Simulation summary

Mg2PdAg (space group Fm-3m) by DFT-r2SCAN -> K0 87 GPa